Calculated properties

Sr2TiNbO6 (#87), scandium-on-strontium substitution (Sc(Sr)), 1 in 6 / AM05 (remark: doubtful: it includes the strain energy of another functional's geometry) / substitution energy: 1.80 eV
Mg2Zn3O5 (Cm), Fe substituting for Zn (site 2 of 3), 1 in 9 / PBE / substitution energy: 1.36 eV